Computed values

Task: estimate the PBEsol result for Ta2Nb4As3N3 (space group Cm).
Answer: formation energy -0.71 eV per atom

Q: What does SevenNet-l3i5 (machine-learned potential) give for ordered Cd0.5Zn0.5O (space group I41/amd)?
A: The formation energy is -1.12 eV per atom.